First-principles data

When the neutral point defect Mo_{Se} in TaMoS3Se [#156] (24 atoms per supercell, pure elements as reference) is calculated with vdW-DF-C09 (remark: doubtful: it includes the strain energy of another functional's geometry), the defect formation energy is 4.12 eV.
When the neutral point defect Vac_{Al} in In2AlN3 [#36] (24 atoms per supercell, pure elements as reference) is calculated with GGA-PBE, the defect formation energy is 8.62 eV.
When the neutral point defect H_{i} in PdTaNbS6 [#8] (27 atoms per supercell, pure elements as reference) is calculated with MACE-MPA-0 (machine-learned potential) (remark: doubtful: it includes the strain energy of another functional's geometry), the defect formation energy is -0.25 eV.
We ran r²SCAN on the neutral point defect Vac_{Pt} (next to 2 S and 4 Se) in TaPt3S2Se6 [#6] (36 atoms per supercell, pure elements as reference) (remark: doubtful: it includes the strain energy of another functional's geometry) and found that its defect formation energy is 3.19 eV.
When the neutral point defect Vac_{Sn} (site 2 of 2) in SnSi2 [#156] (24-atom supercell, Si-rich conditions) is calculated with PW91 (remark: doubtful: it includes the strain energy of another functional's geometry), the defect formation energy is 3.35 eV.
We ran GGA-PBE on a neutral Bi-on-Pd antisite in Pd3Bi2S2 [R-3m] (28-atom cell, from the pure elements) (remark: doubtful: it includes the strain energy of another functional's geometry) and found that its defect formation energy is 2.64 eV.
When the neutral point defect Vac_{Te} in PbSnSe2Te [#160] (35 atoms per supercell, pure elements as reference) is calculated with rVV10, the defect formation energy is 0.58 eV.
We ran PET-MAD-S 1.6 (machine-learned potential) on the neutral point defect Al_{Si} in SrAl2Si2 [#164] (30 atoms per supercell, pure elements as reference) and found that its defect formation energy is 1.24 eV.
We ran PET-OMat-S (machine-learned potential) on the neutral point defect As_{P} (next to 3 Al and 1 In) in InAl2P2As [#156] (24 atoms per supercell, pure elements as reference) and found that its defect formation energy is 0.15 eV.
We ran GGA-PBEsol on the neutral point defect Si_{Sn} in ordered Sn0.125Si0.875 [#6] (-1% biaxial strain in the (001) plane ({10-10} of the parent hexagonal lattice), 32-atom supercell, Sn-rich conditions) and found that its defect formation energy is -0.70 eV.
We ran PET-MAD-S 1.6 (machine-learned potential) on a neutral Si vacancy in Sc4Ir7Si6 [Im-3m] (34-atom cell, from the pure elements) and found that its defect formation energy is 3.15 eV.
We ran GGA-PBEsol on a neutral O interstitial in Os [P63/mmc] (36-atom cell, from the pure elements) (remark: doubtful) and found that its defect formation energy is 2.75 eV.
We ran PET-OMat-S (machine-learned potential) on the neutral point defect Vac_{B} (3-fold site) in B2NP [#156] (36 atoms per supercell, pure elements as reference) and found that its defect formation energy is 0.72 eV.
We ran SCAN on the neutral point defect Vac_{W} in TaWMoP3 [#156] (24 atoms per supercell, pure elements as reference) (remark: doubtful: it includes the strain energy of another functional's geometry) and found that its defect formation energy is 1.82 eV.
When the neutral point defect Vac_{O} (site 8 of 14) in SiO2 [#8] (36-atom supercell, O-rich conditions) is calculated with SevenNet-l3i5+D3(BJ) (machine-learned potential), the defect formation energy is 5.33 eV.
We ran r²SCAN on a neutral Hf vacancy in Hf2N2O [I4/mmm] (25-atom cell, from the pure elements) and found that its defect formation energy is 14.76 eV.